First-principles data

We ran r2SCAN on HfPdGe (F-43m) and found that its formation energy is -0.8 eV/atom.
We ran r2SCAN on Ru2HfAl (Fm-3m) and found that its formation energy is -0.8 eV/atom.
We ran r2SCAN+rVV10 on O3-NaScO2 (R-3m) and found that its formation energy is -3.2 eV/atom.
When the zirconium tin carbide Zr6Sn2C5 (P-3m1) is calculated with r2SCAN, the formation energy is -0.9 eV/atom.
We ran r2SCAN on the lanthanum oxide La3O (R-3c) and found that its formation energy is -1.5 eV/atom.
We ran r2SCAN on intermetallic Zr3Co2CuSn3 (Imm2) and found that its formation energy is -0.5 eV/atom.
When the cesium bismuth oxide Cs2Bi4O11 (C2/m) is calculated with r2SCAN, the formation energy is -1.1 eV/atom.
When intermetallic V3Ni9Cu4 (P2_1/m) is calculated with r2SCAN, the formation energy is -0.1 eV/atom.
We ran r2SCAN on Y2Co14B (P42/mnm) and found that its formation energy is -0.1 eV/atom.
We ran r2SCAN+rVV10 on Ge2TeSe (P6_3mc) and found that its formation energy is -0.1 eV/atom.
When the palladium indium tungsten oxide PdIn11W12O48 (Cm) is calculated with r2SCAN+U, the formation energy is -2.0 eV/atom.
We ran r2SCAN on Ba3MgNb32O56 (Pm) and found that its formation energy is -2.7 eV/atom.
We ran r2SCAN on SiC (Pnma) and found that its formation energy is -0.3 eV/atom. In experiments on SiC (phase not stated), the formation enthalpy is -65.3 kJ/mol, or -0.338 eV/atom (298 K, marked uncertain).
When BaSrCa4Ru8Si8 (P-42m) is calculated with r2SCAN, the formation energy is -0.6 eV/atom.
We ran r2SCAN on Ta3Au2C2 (R-3m) and found that its formation energy is -0.5 eV/atom.
We ran r2SCAN+U on the tin vanadium oxide SnV2O7 (Pa-3) and found that its formation energy is -2.2 eV/atom.
When NaZr2BTe2 (P-3m1) is calculated with r2SCAN+rVV10, the formation energy is -0.9 eV/atom.
We ran r2SCAN+U on the copper titanium oxide Cu2Ti5O11 (P-1) and found that its formation energy is -2.8 eV/atom.
When Rb2Mg2BrCl5 (P4/mmm) is calculated with r2SCAN+rVV10, the formation energy is -2.2 eV/atom.
When intermetallic Ca2Hg5In (Pmmn) is calculated with r2SCAN+rVV10, the formation energy is -0.4 eV/atom.
We ran HSEsol on Ba8Sr7Ca8EuMo8O48 (P1) and found that its formation energy is -2.8 eV/atom.
We ran r2SCAN+rVV10 on MgCdSiS4 (I-4) and found that its formation energy is -1.0 eV/atom.
When CsHf8Cu4Si8P4Se4Br (Cmmm) is calculated with r2SCAN+rVV10, the formation energy is -1.0 eV/atom.
When intermetallic TbNiSn (Pnma) is calculated with r2SCAN, the formation energy is -0.7 eV/atom.
We ran r2SCAN on Ti2PbB (Cmcm) and found that its formation energy is -0.4 eV/atom.
We ran r2SCAN on Ta16Au3C8Sb3 (Imm2) and found that its formation energy is -0.5 eV/atom.
We ran r2SCAN+rVV10 on the cesium neodymium cobalt silicide CsNd8Co8Si8 (Cmmm) and found that its formation energy is -0.6 eV/atom.
When Li2Rh2B (P4/mbm) is calculated with r2SCAN, the formation energy is -0.3 eV/atom.
We ran r2SCAN on Zr20Ge16O (C2/m) (NM calculation) and found that its formation energy is -0.9 eV/atom.
When Ti2Si (P-62m) is calculated with r2SCAN, the formation energy is -0.7 eV/atom.
We ran r2SCAN on the sodium strontium zinc oxide NaSr5Zn6O12 (P2_1) and found that its formation energy is -2.1 eV/atom.
We ran r2SCAN on the magnesium titanium carbide Mg2Ti2C (P-3m1) and found that its formation energy is -0.5 eV/atom.